rev-vdW-DF2 predicts that the band of the symmetric N-H stretch of weakly hydrogen-bonded NH2 bonded to Ga (6 modes per cell) on GaN(0001) with a full mixed monolayer on the first-layer Ga atoms (75% NH$_2$, 25% NH$_3$) (1.0 nm² cell) (remark: the slab has an unscreened polarization field) has a mean length of the stretching bonds of 1.026 Å.
rev-vdW-DF2 predicts that an ordered monolayer of the aminosilane C16H21NSi (O-H* + R-SiMe2(NMe2) → O-SiMe2R* + HNMe2, R = biphenyl-4-yl) on hydroxylated (0001) surface of α-quartz SiO$_2$ (geminal silanols, 9.7 OH/nm²) (2.44 molecules per nm², 2 per cell) (remark: this kind of calculation missed its lab check; such tilts were far too large; includes a rearrangement of the surface) has a mean tilt of the tails from the surface normal of 55 degrees.
DFT (r2SCAN) predicts that an O atom (bonded to 4 In; 3.95 Å from the defect) at interstitial H (charge +1; as a hydroxyl; nearest metals In at 2.6 Å, In at 2.7 Å, In at 2.8 Å, Ga at 2.9 Å and In at 3.5 Å) in amorphous In-Ga oxide (In:Ga = 3:1) (remark: not checked against measurements; a learned potential made the glass; without the cell's charged background, about 0.2 eV higher per unit of positive charge; with the core hole its sign may differ) has an initial-state O 1s binding-energy shift (relative to its element's mean in the defect-free film) of -0.02 eV and an initial-state O 1s binding-energy shift (relative to the same atom without the defect) of 0.20 eV.
r²SCAN with HSE06 band edges gives the point defect Be$_{\mathrm{B}}$ in Al$_7$BN$_8$ [Cm] (an ordered alloy, with the pure elements as reservoirs) (remark: not checked against measurements) a formation energy with Fermi level in mid gap of -1.04 eV and a most stable charge with Fermi level in mid gap of -1 e.
HSE06 on r²SCAN geometries predicts that an O atom (bonded to 2 Ga and 1 Zn at 1.82 to 1.98 Å) in amorphous In-Ga-Zn oxide (In:Ga:Zn = 2:2:1) (defect-free, quenched sample 4) (remark: such values missed their lab check; a learned potential made the glass) has a quadrupole coupling C_Q of ¹⁷O of 5.35 MHz.
RPBE//r²SCAN+rVV10 gives the reaction Zr(CH3)* + F* + CH4(g) → Zr(CH3)2* + HF(g) at the added Zr atom (originally bonded to 6 F) on β-ZrF4(100) with one added ZrF4 unit (1.54 nm² cell) (remark: not checked against measurements) a reaction energy of the ligand's uptake of 2.99 eV.
r²SCAN-D4//ωB97X-D3(BJ) predicts that the gas-phase dissociative ionization e⁻ + BH(NEtMe) → B(NEtMe)⁺ + H + 2 e⁻ (remark: not checked against measurements) has a thermochemical threshold energy at 0 K of 10.88 eV.
r²SCAN-D4//ωB97X-D3(BJ) predicts that the gas-phase dissociative ionization e⁻ + Hf(OMe)4(OH2) → Hf(OMe)3(OH2)⁺ + OCH3 + 2 e⁻ (remark: not checked against measurements) has a thermochemical threshold energy at 0 K of 9.40 eV.
ωB97X-D3(BJ) predicts that gaseous BiOF⁻ (doublet, anion of: fluorooxobismuth) has a harmonic wavenumber (mode 1 of 3 in ascending order) of 186 cm-1, a harmonic wavenumber (mode 2 of 3 in ascending order) of 432 cm-1 and a harmonic wavenumber (mode 3 of 3 in ascending order) of 739 cm-1.
r²SCAN + harmonic transition-state theory predicts that a regular Ga-O bond near the interface of amorphous Al2O3 on amorphous In3GaZn2O8 (0.4 Å into the amorphous Al2O3 from interface 1, total charge 0, reaction: Ga-O + H2O → Ga-OH + H-O) (remark: one path at one site in one model; may include a change elsewhere in the stack; only H's modes are counted, with one too many at the saddle; no tunnelling; not checked against measurements) has a kinetic isotope effect on the forward rate, hydrogen over deuterium (at 125 °C) of 2.5 and a kinetic isotope effect on the forward rate, hydrogen over deuterium (at 400 °C) of 1.6.
DD-r²SCAN predicts that the point defect C$_{\mathrm{i}}$ in monoclinic HfO$_2$ (net spin 1 μB at charge -1 and 0 μB at charge -2, in a metastable form at charge -1) (remark: one charge is never the lowest (negative U); the host also self-traps holes; such values missed their lab check) has an emission width at 0 K (hole capture at charge -2) of 0.53 eV.
hybrid DFT (HSE06) predicts that the point defect S$_{\mathrm{O}}$ in bixbyite In$_2$O$_3$ (net spin 0 μB at charge +2 and 1 μB at charge +1) (remark: one charge is never the lowest (negative U)) has a transition level above valence band (+2/+1) of 2.08 eV and a transition level below conduction band (+2/+1) of 0.53 eV.
LAK on r²SCAN geometries gives an O atom (bonded to 3 In and 1 Zn at 2.01 to 2.27 Å) in amorphous multicomponent oxide with In, Ga and Zn cations in a mole ratio of 4:1:1 (defect-free, quenched sample 3) (remark: such values missed their lab check; a learned potential made the glass) a quadrupole coupling C_Q of ¹⁷O of 2.52 MHz.
PBE0-D3(BJ)//ωB97X-D3(BJ) predicts that the gas-phase electron-impact dissociative ionization CH$_3$CCl$_3$ + e⁻ → CCl$_3$CH$_2$⁺ (rearranged) + H + 2e⁻ (parent molecule: 1,1,1-trichloroethane) has a thermochemical threshold energy at 0 K of 11.80 eV.
r²SCAN+rVV10 gives a single rhodium atom on the ruthenium (0001) surface covered by a full monolayer of hydrogen at fcc hollow sites (remark: it has partly or wholly broken a bond of the surface) a distance to the nearest H atom (at the easiest hop's saddle) of 1.54 Å, a height above the clean surface's outermost atom (at the easiest hop's saddle) of 1.08 Å, a Bader charge (at the easiest hop's saddle) of 0.01 e and a magnitude of its Hirshfeld spin moment (at the easiest hop's saddle) of 0.00 μB.
RPBE gives Au_6 on TiN(111) with the next N plane completely substituted by O (lowest form found, unreacted with the surface) (remark: the same calculation in r2SCAN+rVV10 missed its lab check; a larger cell may hold a lower, longer shape; an idealized termination) an energy per atom relative to the bulk metal of 0.78 eV and a binding energy per atom against free atoms (positive if bound) of 1.67 eV.
ωB97X-D3(BJ) predicts that gaseous IrCl(CO)3 (name: tricarbonylchloroiridium) has a zero-point energy of 0.732 eV, a lowest harmonic wavenumber of 44 cm-1 and a highest harmonic wavenumber of 2280 cm-1.
r²SCAN with semicore states gives an O atom (bonded to 1 In and 2 Ga at 1.86 to 2.18 Å) in a-InGaO (In:Ga = 1:1) (defect-free, quenched sample 3) (remark: such values missed their lab check; a learned potential made the glass) a quadrupole coupling C_Q of ¹⁷O of 5.67 MHz.
ωB97M-V//ωB97X-D3(BJ) gives the gas-phase ion-pair formation e⁻ + RuOF4 → RuOF3⁺ + F⁻ + e⁻ (remark: not checked against measurements) a thermochemical threshold energy at 0 K of 10.58 eV.
r²SCAN+rVV10 gives a bilayer of H-WSTe (Te-W-S from the bottom) on WSe2 sliding from AbA BcB to AbA CaC stacking (sites lettered from the bottom, anions in capitals, strained to a common lattice) (remark: not checked against measurements) an interlayer binding energy (in AbA CaC stacking) of 21.88 meV/Å², a sliding barrier (out of AbA CaC stacking) of 16.83 meV per unit cell, a sliding barrier per area (out of AbA CaC stacking) of 1.757 meV/Å², a sliding barrier (out of AbA BcB stacking) of 10.12 meV per unit cell and a peak interlayer shear stress (out of AbA CaC stacking) of 433 MPa.
HSE06 on r²SCAN+rVV10 geometries predicts that cerium-doped Hf$_{0.5}$Zr$_{0.5}$O$_2$ in the polar Pca2_1 phase, Ce on 6.25% of cation sites ((111) film at +3% biaxial strain, one quasi-random Hf15Zr15Ce2O64 cell, lowest unconstrained path found for polarization reversal in 32 formula units) has a calculated band gap (at the transition state) of 3.95 eV.
RPBE on r²SCAN geometries predicts that Co impurity in CuAl$_2$ [I4/mcm] (rich limits set by the pure elements or spontaneous vacancies, ignoring other compounds) (remark: the same calculation in r2SCAN missed its lab check; this route is in doubt) has an equilibrium activation energy of diffusion by Al vacancies, from its most stable site (Cu-rich) of 2.85 eV and an equilibrium activation energy of diffusion by Al vacancies, from its most stable site (Al-rich) of 3.75 eV.
DFT (PBEsol) predicts that a single W atom adsorbed on the Cu(111) surface at 1/4 ML S coverage (remark: not checked against measurements; the added element's arrangement is assumed) has a hopping diffusion barrier in the easiest direction of 1.808 eV.
scalar-relativistic r²SCAN predicts that an isolated pair of neutral F and Sb atoms (lowest electronic state found) has a highest occupied orbital energy (0.2 Å apart) of -7.83 eV, a highest occupied orbital energy (0.25 Å apart) of -7.64 eV, a highest occupied orbital energy (0.3 Å apart) of -7.25 eV, a highest occupied orbital energy (0.35 Å apart) of -6.20 eV, a highest occupied orbital energy (0.4 Å apart) of -4.61 eV and a highest occupied orbital energy (0.45 Å apart) of -3.50 eV.